Calculated properties

Crystal, Symmetry, System, Theory, Remark, Result
"bare tetragonal SrTiO3(001), TiO2-ended", -, "ordered monolayer of the thiol C6H6S (R-SH → RS* + H*, R = phenyl, H* on a surface anion), molecules packed at 2.2 per nm², 2 to a cell", BEEF-vdW on rev-vdW-DF2 geometries, this kind of calculation missed its lab check; such changes were mostly too negative, "work function shift ΔΦ on coating (vacuum-level step, excluding band bending) 0.43 eV"
amorphous phase of In-Ga-Zn-O with 3:2:1 cation stoichiometry, -, "O atom (neighbours In at 2.13 Å (which has 5 O), In at 2.16 Å (6 O), In at 2.21 Å (6 O), In at 2.35 Å (5 O)), defect-free, melt-quenched sample 4, broadened by 1 eV, energy scale aligned to the experimental peak of ZnO", r2SCAN with a full core hole, such values missed their lab check; a learned potential made the glass, photon energy at which the O K-edge absorption cross section first reaches 0.25 Mb 531.58 eV; intensity-weighted mean energy of the O K-edge absorption (528–548 eV) 538.17 eV; oxygen K-edge absorption peak energy (1st of 3 peaks) 533.1 eV; energy position of oxygen K-edge XANES peak 2 of 3 536.4 eV; hν at O K-edge XAS peak 3 of 3 538.5 eV
Nb2N, "P-31m, No. 162", "Ti diffusion via vacancies, occupying the Nb lattice site, associated with a missing Nb atom", PBEsol on r2SCAN geometries, the same calculation in r2SCAN missed its lab check, extrinsic diffusion activation energy (fixed vacancy concentration) 3.18 eV
reaction Ru(dmbd)(CO)3* → Ru(CH3C(CH)C(CH2)CH3)(CO)3* + H* on Ru(10-15) precovered with 5.9 O per nm², -, "1.69 nm² cell, dmbd: 2,3-dimethylbutadiene", RPBE//rev-vdW-DF2, the search may have missed a lower arrangement of the layer; the clean surface was searched harder than the layer; it binds differently on the clean surface, "transition-state energy relative to that on the clean surface, both referenced to the gas phase 2.50 eV"
nitrogen vacancy near the interface of (0001)-oriented GaN with Al2SiO5, -, "0.8 Å into GaN from interface 2, N-face GaN (000-1) / Al2SiO5, mixed 3 Ga, 1 Si coordination", HISS, one site in one model; one charge is only metastable; includes a wider rearrangement of the stack; the same calculation in HSE06 missed its lab check, 0/-1 CTL relative to the GaN VBM 4.12 eV
gaseous Mo(SiCl2I)I3, -, -, r2SCAN-D4//ωB97X-D3(BJ), "the singlet is spin-contaminated, so the true gap may be twice this", ΔE(triplet → singlet) 41.7 kJ mol⁻¹
Zn2SnO4 (P4122) doped to 3.1×10²¹ cm⁻³ with Ta on the Sn sublattice (25% of sites), -, "periodic dopants in charge state q = 0, undoped lattice parameters from r2SCAN, w/o SOC", TASK on r2SCAN geometries, "not checked against measurements; dopant states pin the Fermi level, so the carrier count is an estimate", "centroid of the lowest Ta d-derived conduction-band level above the VBM 4.67 eV; bottom edge of the lowest conduction-band Ta d level, measured from the VBM 4.31 eV; lowest CB-resonant Ta d band top above the valence-band top 4.82 eV; filling fraction of the lowest-lying Ta d state in the conduction band 19 %; Ta weight of the lowest Ta d level in the conduction band 61 %"
AlN, -, "(Ge_Al–S_N) defect complex, charge -2, atom: Al with 3 N at 1.85 to 1.88 Å and 1 S at 2.22 Å, 2.2 Å from the defect", PBEsol ΔSCF on r2SCAN geometries, "such values missed their lab check, which had only other elements", Al 2p core-level shift (CLS) referenced to the ideal bulk crystal -0.58 eV
amorphous Si3N4 surface terminated with 4.3 NH2 and 4.3 NH per nm², -, "etch step (*N)2SiF2 + HF(g) + H2O(g) → (*N)SiF3 + *NH + H2O(g) (HF breaking the Si-N back bond, with H2O as the proton's relay; once the site has reacted with 1 HF), Si site, starting coordination 2 F (1.59, 1.61 Å) + 2 N (1.73, 1.75 Å), rupture of the 1.73 Å bond, lateral cell area 1.16 nm²", r2SCAN+rVV10, "this method missed its lab check on barriers; a proton is already shared or passed in the adsorbed state; its edge-sharing tetrahedra may be unusually reactive; one patch of a glass that a learned potential made; one site of one small amorphous model; the surface is metastable, as it has a lower form", activation energy from the adsorbed state 1.46 eV
amorphous In-Ga-Zn oxide (In:Ga:Zn = 1:1:2), -, "O atom (bonded to 2 In and 2 Zn; 2.97 Å from the defect) at an O vacancy holding one H (charge -1; as H on metal; the missing O was bonded to 1 In, 1 Ga and 2 Zn; nearest metals In at 1.7 Å, Zn at 2.1 Å, Zn at 2.2 Å, Ga at 2.6 Å and Ga at 3.5 Å)", HSE06 on r2SCAN geometries, "such values missed their lab check; a learned potential made the glass; metals trap two of the electrons, and in HSE06 such forms are almost never as stable as charge +1", nuclear quadrupole coupling constant C_Q of ¹⁷O 2.00 MHz
amorphous In-Zn mixed oxide with a molar In-to-Zn ratio of 2:1, -, "O atom (neighbours In at 2.04 Å (which has 5 O), In at 2.10 Å (5 O), In at 2.10 Å (5 O); 3.03 Å from the defect) at an O vacancy (charge +2; the missing O was bonded to 4 In and 1 Zn; nearest metals Zn at 2.3 Å, In at 2.4 Å, In at 2.4 Å, In at 2.5 Å and In at 2.8 Å)", LAK with a full core hole on r2SCAN geometries, such values missed their lab check; a learned potential made the glass; includes a lasting rearrangement of the glass, "ΔE_onset (O K-edge XAS, relative to the same atom without the defect) -0.59 eV; shift in the center of gravity of the O K-edge absorption relative to the same atom without the defect 0.12 eV"
reaction WBr5(g) + 9 SiH3Cl(g) → WSi2(s) + 5/2 SiBr2(g) + 9/2 SiCl2(g) + 27/2 H2(g), -, -, CCSD(T) with measured sublimation enthalpies and rev-vdW-DF2's formation energy of the solid, -, 298 K reaction enthalpy 5.26 eV
gaseous Hf(vinyl)4, -, name: tetravinylhafnium, binary-encounter-Bethe (BEB) theory on G0W0 levels//ωB97X-D3(BJ), not checked against measurements, total electron-impact ionization cross section Q_ion(70 eV) 26.9 Å²; total electron-impact ionization cross section Q_ion(100 eV) 25.8 Å²; total electron-impact ionization cross section Q_ion(200 eV) 20.0 Å²; total electron-impact ionization cross section Q_ion(500 eV) 11.5 Å²; total electron-impact ionization cross section Q_ion(1000 eV) 6.95 Å²
cubic BN, -, "Cr_B center, charge -1, spin 2, about Cs symmetry, nucleus: B with 4 N at 1.50 to 1.58 Å, 2.61 Å from the atom with the most spin", DD-PBE0 on HSE06 geometries, -, isotropic ¹¹B hyperfine coupling constant 4.14 MHz; A_dip(¹¹B) (A∥ = A_iso + 2A_dip) 1.14 MHz; C_Q(¹¹B) -0.52 MHz; N↑ − N↓ in the atom's Voronoi cell 0.027 electrons
near-interface W_Si in the SiO2/Si3N4 system, -, "distance to interface 2 = 1.2 Å, in a-SiO2, nearest neighbors 1 × N, 3 × O", DFT-r2SCAN, one site in one model; shallow levels aren't counted; includes a wider rearrangement of the stack, "q(E_F = E_VBM), a-Si3N4 1 e; equilibrium charge state at E_F = E_C in a-Si3N4 -2 e"
gaseous S(O)H2, -, name: dihydridooxosulfur, binary-encounter-Bethe (BEB) theory on G0W0 levels//ωB97X-D3(BJ), not checked against measurements, total electron-impact ionization cross section Q_ion(12 eV) 0.210 Å²; total electron-impact ionization cross section Q_ion(15 eV) 0.737 Å²; total electron-impact ionization cross section Q_ion(20 eV) 1.91 Å²; total electron-impact ionization cross section Q_ion(30 eV) 3.75 Å²; total electron-impact ionization cross section Q_ion(50 eV) 5.38 Å²; total electron-impact ionization cross section Q_ion(70 eV) 5.80 Å²